Calculated properties

Calculations on TiHfSi4 (space group F222) (pressurized to 2.5 GPa) with GGA-PBEsol yield a theoretical band gap of 0.00 eV. Calculations on SnGe4STe4 (space group R3m) with LDA (remark: doubtful: it includes the strain energy of another functional's geometry) yield an energy of formation of -0.12 eV per atom.